Computed values

Task: estimate the rev-vdW-DF2 result for Ni₄S₅SeSn₂ [#8] (remark: doubtful: it includes the strain energy of another functional's geometry).
Answer: alloy formation enthalpy from the P3̄m1 parent compounds SnNi₂Se₃ and SnNi₂S₃ 2.349 meV atom⁻¹